Simulation summary

Ti₂Fe₂Co₂InAl (P-4m2) / DFT (r2SCAN) / total magnetic moment per atom 0.00 Bohr magnetons per atom
RbEuMnO₃ (Cmcm) / r2SCAN+U / total magnetic moment per atom 0.00 Bohr magnetons per atom
HfNbMn2 (I4/mmm) / DFT (r2SCAN) / total magnetic moment per atom 0.00 Bohr magnetons per atom
V₂RuPt₈ (C2/m) / DFT (r2SCAN) / total magnetic moment per atom 0.04 Bohr magnetons per atom